DFT results

We ran r²SCAN on Co2Ni9Ga in P4/mmm, no. 123 and found that its calculated band gap is 0.0 eV. We ran r2SCAN+rVV10 on KSbSeS in P-1, no. 2 and found that its calculated band gap is 1.5 eV.